Calculated properties

Calculations on the (110) face of V-Ru compound V8Ru (space group I4/mmm) (6.3 Å thick film) with HSE06 yield an E_vac − EF of 5.0 eV. Calculations on an ordered Ga0.5Al0.5As0.5Sb0.5(010) slab (space group Cm) (13.3 Å thick film) with HSE03 yield an E_vac − EF of 4.5 eV.